Simulation summary

HSE06 gives the (010) surface plane of PtCa<sub>2</sub>P (space group Amm2) (8.6 Å film) a computed band gap E<sub>g</sub> of 0.00 eV.

PBEsol gives RhRuZr<sub>2</sub> (space group Amm2) (remark: doubtful: the cell and its end members may not have kept one structure) a ΔE<sub>mix</sub> vs. Cmcm ZrRh and Cmcm ZrRu of -20.05 meV per atom.

rMS-RPBEl gives iodine incorporated on the sulfur sublattice (I<sub>S</sub>) (site 2 of 3) in Li<sub>3</sub>PS<sub>4</sub> (lithium thiophosphate) (space group Pmn2<sub>1</sub>) (1 in 16) (remark: doubtful: it includes the strain energy of another functional's geometry) a substitution energy E<sub>sub</sub> of 1.49 eV.

HSE06 gives the (010) surface plane of Hf<sub>2</sub>N<sub>2</sub>O (space group P2<sub>1</sub>/m) (5.1 Å film) an E<sub>vac</sub> − E<sub>CBM</sub> of 2.19 eV.